First-principles data

At the r2SCAN+rVV10 level, sodium uranium selenide (Na2USe3) (C2/m, no. 12) shows a U-site μ_spin magnitude (incl. SOC) of 1.89 μ_B.

At the r2SCAN+U level, francium plutonium chloride (Fr3Pu2Cl8) (P-1, no. 2) shows a Pu-site μ_spin magnitude (incl. SOC) of 4.94 μ_B and a net spin moment with SOC of 10.73 μB per formula unit.